a-SiO2 (4.1 OH/nm²), reaction [C4H12NSi]* + Ru(PhEt)(Et-chd) → [C4H12NSi]Ru(PhEt)* + Et-chd (Ru(PhEt)(Et-chd) = (1-ethyl-1,4-cyclohexadiene)(ethylbenzene)ruthenium) at a full inhibitor layer of bis(dimethylamino)dimethylsilane (bound by SiMe2(NMe2)2 + H* → SiC4H12N* + C2H7N; 2.1 per nm²), 1.45 nm² cell
functional: r²SCAN+rVV10
remark: not checked against measurements; a spectator ligand has slipped on or left its metal; from a constrained structure, not a true saddle; one patch of a glass that a learned potential made; the slab has a lower form; the true top may be higher
apparent activation energy relative to the separated reactants: 2.58 eV
reaction barrier from the adsorbed state: 3.44 eV